Computed values

[r2SCAN+rVV10] Mo(CO)₆ adsorbed on the clean m-HfO₂(-111) surface, molecular adsorbate, areal density 0.76 nm⁻²: d_min(O_ads-Hf_surf) = 2.19 Å, d_min(C_ads-O_surf) = 1.33 Å, largest Mo-C bond length change upon adsorption = 0.150 Å, largest C-O bond length change upon adsorption = 0.132 Å
[ωB97M-V/SMD//B3LYP-D4] the aqueous cleavage of the Si-N bond of Si(OH)3-NH2 (a cluster model of silicon nitride) by H2SO4, 3 further explicit waters, etchant at 1 mol/L, its parts already together, associative path (remark: this method missed its lab check): G(reactant complex) − G(separated reactants) at 25 °C = -13.7 kJ/mol, G(adduct intermediate) − G(separated reactants) at 25 °C = -34.9 kJ/mol, Gibbs free energy of TS2 (Si–N bond cleavage with 2 H transfers) relative to the separated reactants at 25 °C = -8.0 kJ/mol, ΔG of the product complex vs. separated reactants (25 °C) = -81.9 kJ/mol
[ωB97M-V//ωB97X-D3(BJ)] gaseous MoOCl(OtBu), name: (tert-butoxo)chlorooxomolybdenum: Mo-centred 4d character of the orbital holding the additional electron in the structurally relaxed anion = 71 %, Mo-centred 5s character of the orbital holding the additional electron in the structurally relaxed anion = 24 %, root-mean-square orbital radius r_rms of the excess electron (relaxed anion) = 1.6 Å
[rev-vdW-DF2] solid In2(OtBu)6, molecular crystal, space group P-1, 1 formula unit per primitive cell, an ordered model of a disordered crystal: mass per unit volume = 1.448 g/cm³, frequency of the lowest optical mode at the Γ point = 33 cm^-1
[LC-ωPBE + transition-state theory with a kT/h prefactor] a C dangling bond (backed by three Si) near the interface of SiO2 on 4H-SiC(11-20), 0.8 Å into the 4H-SiC from interface 2, total charge 0, reaction: C• + H2 → C-H + H (remark: one path at one site in one model; the same calculation in HSE06 missed its lab check): log₁₀ of the forward reaction rate (s⁻¹) including zero-point energy at 125 °C = 1.6, log₁₀ of the forward reaction rate (s⁻¹) including zero-point energy at 400 °C = 6.4, base-10 logarithm of the reverse rate constant (s⁻¹) including zero-point energy at 125 °C = 2.8, base-10 logarithm of the reverse rate constant (s⁻¹) including zero-point energy at 400 °C = 7.1
[ωB97M-V//r2SCAN+rVV10] NO adsorbed on bare bixbyite Y2O3(111), coverage 0.52 per nm², intact (remark: not checked against measurements): Ead (negative values indicate attraction to the surface) = -0.33 eV
[rev-vdW-DF2] ethanol/Co(0001) adsorption system with a clean substrate surface, molecular adsorbate, areal density 1.19 nm⁻²: d_min(O_ads-Co_surf) = 2.14 Å
[PBE0-D3(BJ)//ωB97X-D3(BJ)] gaseous Al(acac), name: (acetylacetonato)aluminium (remark: not checked against measurements): vertical ionization energy = 7.17 eV, IE_ad = 6.67 eV, EA (vertical) = 0.37 eV, adiabatic electron affinity = 0.74 eV, vertical detachment energy of the anion = 1.07 eV
[r2SCAN+rVV10] NH₃/InP(110) adsorption system with a bare substrate, molecular adsorbate, areal density 0.68 nm⁻²: adsorbate net charge from Bader analysis = 0.08 e, adsorbate-induced shift of the vacuum level = -0.46 eV
[GGA-PBEsol] cubic CoAl [No. 221], free-standing 1.84 nm thick (100) film, conduction along [010] at 300 K, decomposed by atomic-sphere projection, 13 layers of atoms, each face ending in aluminum: relative contribution of atomic layer 1 from the top (aluminum) to the ballistic conductance = 2.1 %, relative contribution of atomic layer 2 from the top (cobalt) to the ballistic conductance = 19.5 %, relative contribution of atomic layer 3 from the top (aluminum) to the ballistic conductance = 0.8 %, relative contribution of atomic layer 4 from the top (cobalt) to the ballistic conductance = 14.7 %, relative contribution of atomic layer 5 from the top (aluminum) to the ballistic conductance = 0.5 %, relative contribution of atomic layer 6 from the top (cobalt) to the ballistic conductance = 12.1 %
[B2GP-PLYP-D3(BJ)//ωB97X-D3(BJ)] the gas-phase ion-pair formation e⁻ + CFBrI2 → CFBrI⁺ + I⁻ + e⁻ (remark: not checked against measurements): thermochemical threshold at 0 K = 6.69 eV
[r²SCAN] diffusion of the Al self-interstitial along the Σ7 (321)[-111] symmetric tilt grain boundary in CsCl-type RuAl (remark: not checked against measurements; a path might leave an antisite behind; may depend on the cell's width; the defect's lowest form includes an antisite, and might come apart): excess migration barrier over bulk for the easiest direction = 0.51 eV, migration barrier in the easiest direction minus the bulk's, plus the segregation energy = -3.39 eV
[PBE0-D3(BJ)//ωB97X-D3(BJ)] gaseous AlMe2Br, name: bromodimethylaluminium: vertical ionization energy = 9.64 eV, IE_ad = 9.27 eV
[transition-state theory on r2SCAN+rVV10] bare molybdenum(110), reaction Mo(NtBu)2(NMe2)2 → Mo(NtBu)2(NMe2)* + NMe2* (Mo(NtBu)2(NMe2)2 = bis(tert-butylimido)bis(dimethylamido)molybdenum) at a full inhibitor layer of (dimethylamino)trimethylsilane (bound by SiMe3(NMe2) → SiC5H14N* + ½ H2; 2.0 per nm²), supercell area 1.54 nm², p_gas = 10 Pa (remark: not checked against measurements; a product has no bond to the surface, and might desorb; the inhibitors move aside, over an unknown barrier; the product can fall back, so it assumes a further step that takes 1 s; with estimated vibrations): log10 of the net rate per site in s⁻¹ at 150 °C, for this reaction in the absence of competing ones = -18.6, log10 of the net rate per site in s⁻¹ at 250 °C, for this reaction in the absence of competing ones = -18.6, log10 of the net rate per site in s⁻¹ at 350 °C, for this reaction in the absence of competing ones = -18.8
[LAK on r2SCAN geometries] amorphous indium-gallium oxide (3:1 In:Ga), In atom (neighbours O at 2.07, 2.16, 2.18, 2.31 and 2.37 Å; nearest metal In at 3.23 Å; 2.38 Å from the defect) at an O vacancy (charge +1; the missing O was bonded to 4 In; nearest metals In at 2.2 Å, In at 2.3 Å, In at 2.3 Å, In at 2.4 Å and In at 3.6 Å) (remark: not checked against measurements; a learned potential made the glass; it may ionize in a larger cell; the isotropic part lacks core polarization; this form is never the stable one in HSE06): ¹¹⁵In hyperfine tensor average (Axx + Ayy + Azz)/3 = 292 MHz, weakest principal hyperfine coupling to the indium-115 nucleus = 279 MHz, intermediate-magnitude principal value of the ¹¹⁵In hyperfine tensor = 280 MHz, ¹¹⁵In hyperfine interaction along the principal axis of strongest coupling = 318 MHz
[HSE06 on r2SCAN geometries] InGaZnO₄ in the R3m structure with 11.1% W occupancy of the In positions (dopant density 1.4×10²¹ cm⁻³), gallium and zinc occupying different crystal layers, neutral dopant superlattice, r2SCAN cell parameters of the undoped host, site symmetry m (Cs), SOC excluded (remark: this method missed its lab check; dopant states pin the Fermi level, so the carrier count is an estimate): band-filling shift of the absorption edge for as many electrons in the rigid bands of the dopant-free host = 0.483 eV, optical mass m_opt of the unperturbed host bands filled to the same electron concentration = 0.309 m₀, unscreened plasmon energy of the undoped host at matched electron density in the rigid-band approximation (RBA) = 0.986 eV
[HSE06 on r2SCAN+rVV10 geometries] B-doped layered hexagonal AlN (16.7% of cation sites, layers held flat), lattice-matched in plane to wurtzite (0001), biaxially strained by -1%, one SQS supercell (Al₄₀B₈N₄₈) (remark: this method missed its lab check): calculated band gap Eg (counting any defect levels) = 4.5 eV
[r²SCAN] wurtzite GaN [No. 186], pair made of interstitial H and a substitutional Sc impurity at the Ga site, charge +1, Cs symmetry, atom: the defect's H, with 1 N as neighbours: maximum eigenvalue of the atom's 3×3 on-site Hessian block (all other atoms frozen) = 38.7 eV/Å², on-site force constant along the intermediate principal axis (all other atoms fixed) = 3.64 eV/Å², minimum principal value of the onsite force-constant tensor Φii (all other atoms clamped) = 3.34 eV/Å², EZP(H) − EZP(D) in the harmonic approximation = 92 meV
[rev-vdW-DF2] adsorbed CH₂CHCHC on Al/Ir-terminated IrAl(110): q_ads (Bader) = -0.93 e, ΔΦ_ads at an area of 1.02 nm² per adsorbate = -0.51 eV, upper end of the adsorbate's harmonic vibrational spectrum = 3105 cm^-1
[LAK + Landauer transport] the Σ11 (113)[1-10] symmetric tilt grain boundary in fcc Cu (remark: the same calculation in r2SCAN missed its lab check): specific resistance = 0.0670 fΩ m², mean probability of electron backscattering at the interface = 7.05 %, area-normalised Landauer conductance, G/A = 1.052 ×10¹⁵ S/m²
[HSE06//r2SCAN+rVV10] rearranged configuration of the OH-covered amorphous InGaZnO₄ surface after exchange of 6.9 OH groups per nm² for F, reaction OH(surface) + 1/2 F2(g) → F(surface) + 1/2 O2(g) + 1/2 H2(g), surface area of 1.16 nm² per cell (remark: not checked against measurements; one patch of a glass that a learned potential made): mean reaction energy between zero coverage and this coverage = -0.46 eV
[ωB97M-V//PBE0-D3(BJ)] gas-phase reaction Mo(OiPr)6 + NH3 → Mo(NH2)(OiPr)5 + iPrOH (remark: not checked against measurements; the barrier from the reactants' complex may be much higher): single-step enthalpy barrier at 298 K from separated reactants = 90.9 kJ/mol, one-step Gibbs free energy barrier at 298 K and 1 bar relative to the separated reactants = 147 kJ/mol, one-step Gibbs free energy barrier at 500 K and 1 bar relative to the separated reactants = 184 kJ/mol, one-step Gibbs free energy barrier at 700 K and 1 bar relative to the separated reactants = 219 kJ/mol
[a mean-field microkinetic model on rev-vdW-DF2 (worse than guessing on published processes)] thermal ALD of Rh on Rh(111) from Rh(CH2CHCH2)(CO)2, then H2, doses: 10 Pa for 2 s then 100 Pa for 10 s, with 5 s purges (remark: this model missed its lab check; the model has no sink for the precursor's carbon, so any that stays limits growth; unlimited, CVD-like growth from an endless supply of gas, with solid C favoured): net GPC (Rh, 300 °C) = 17 atoms/nm², net GPC (Rh, 400 °C) = 300 atoms/nm²
[HSE06 ΔSCF on r2SCAN geometries] diamond-cubic Ge, substitutional Y impurity, at the measured lattice, charge +1, atom: Y with 10 Ge at 2.69 to 3.65 Å, part of the defect (remark: such values missed their lab check, which had only other elements; one k-point can split like atoms by about 0.3 eV): Y 3d binding energy minus that of yttrium substituting for germanium in charge state -1 = -0.51 eV
[r2SCAN+rVV10] tetragonal P42/nmc Hf₀.₅Zr₀.₅O₂ with Sc substituting 6.25% of the cation sites and charge-compensating vacancies on 1.56% of the O sites, in-plane cell vectors of the polar phase's (001) plane scaled by -2% biaxial strain, own orientation of lowest energy, one special quasi-random Hf₁₅Zr₁₅Sc₂O₆₃ cell: average AIM (Bader) charge of Sc = 2.12 e, average AIM (Bader) charge of Hf = 2.73 e, average AIM (Bader) charge of Zr = 2.70 e, average AIM (Bader) charge of O = -1.36 e
[LAK + Boltzmann transport] Al-terminated D023 Al3Zr(110) with a flat, clean surface, primitive surface mesh (remark: the same calculation in r2SCAN missed its lab check on pure metals): 1 − p, with p the Fuchs specularity parameter (0 for specular reflection) = 0.348, direction-averaged (ρ − ρ_bulk)·d per surface of a thick film = 17.21 μΩ cm nm, surface-scattering contribution to the resistivity–thickness product per surface, thick-film limit, current along [1-10] = 13.32 μΩ cm nm, surface-scattering contribution to the resistivity–thickness product per surface, thick-film limit, current along [001] = 21.28 μΩ cm nm, pre-relaxation diffuseness 1 - p of electron scattering (0 if perfectly specular) = 0.491, resistivity size-effect coefficient per surface, Δρ × t, thick-film limit, diffuse limit (p = 0) = 49.38 μΩ cm nm
[HSE] anatase TiO₂ [No. 141], pair made of a substitutional F impurity at the O site and a substitutional Al impurity at the Ti site, lowest-energy structure taken separately for each charge (remark: not checked against measurements): lowest eigenvalue of the elastic dipole tensor in charge state 0 (positive for lattice expansion) = -3.2 eV, P2 (q = 0), elastic dipole tensor eigenvalue with P1 ≤ P2 ≤ P3 (positive for expansion) = -2.8 eV, highest principal component of the elastic dipole tensor, P_max (charge state 0, positive for expansion of the host) = -2.5 eV
[r²SCAN] CuAl2 [I4/mcm], interstitial F, most stable site, F next to 2 Al (remark: rough, from a coarse k-mesh): V_rel = 11.6 Å³
[r2SCAN ΔSCF on r2SCAN+rVV10 geometries] monoclinic ZrO₂(-111) hydroxylated to 4.5 bridged OH groups/nm², surface Zr atom (bonded to 6 O, and to Cl of the adsorbate; 1.6 Å below the adsorbate-free surface's top heavy atom) beside reacted Cl2 (split into Cl (on Zr) and ClHO (with OH from the slab, on Zr)), adsorption density 0.75 nm⁻² (remark: its lab check passed, but had no case like this; other products may be lower; less sure for a transition metal in a compound): Zr 3d5/2 BE shift from the substrate signal = -0.30 eV, Zr 3d5/2 XPS shift due to initial-state effects, measured from the substrate's own peak = -0.38 eV, Zr 3d5/2 XPS shift due to final-state effects, measured from the substrate's own peak = 0.08 eV
[r2SCAN ΔSCF] In-Ga-Zn oxide (amorphous, 2:1:2 metal atomic ratio), metal with a share of the trapped electrons at an O vacancy (charge 0) (remark: not checked against measurements; a learned potential made the glass; some sites may ionize in a larger cell): Ga 2p ⟨ΔEb⟩ over 11 Ga sites (zero at the mean Ga binding energy of the film without defects) = -0.26 eV, min. ΔBE(Ga 2p) (11 Ga sites, vs. mean Ga BE of the defect-free film) = -0.92 eV, Ga 2p core-level binding energy shift relative to the Ga average in the defect-free film (maximum over 11 sites where the atom is Ga) = 0.14 eV, 1σ spread of the Ga 2p core-level binding-energy shift over 11 sites where that atom is Ga = 0.29 eV, Ga 2p ⟨ΔEb⟩ over the 8 sites with bonds to 3 O (zero at the mean Ga binding energy of the film without defects) = -0.29 eV, Ga 2p ⟨ΔEb⟩ over the 3 sites with bonds to 4 O (zero at the mean Ga binding energy of the film without defects) = -0.16 eV
[r2SCAN+rVV10] a-Si₃N₄ with an areal density of 4.3 per nm² for NH₂ and 4.3 per nm² for NH, trihydrido(trimethylamine)aluminium adsorbed, A = 1.16 nm² per cell (remark: one patch of a glass that a learned potential made; the slab has a lower form): change in the cell's dipole moment on adsorption (positive if its positive end points outward) = -0.05 e Å, ΔE_ZPE of adsorption = 0.07 eV, harmonic ΔS of adsorption at 250 °C and 1 bar = -179 J/(mol K)
[PBE0-D3(BJ)//ωB97X-D3(BJ)] gas-phase dissociative ionization e⁻ + IrCp → Ir + Cp⁺ + 2 e⁻ (remark: not checked against measurements; includes a large, rough spin-orbit shift): thermochemical threshold at 0 K = 11.15 eV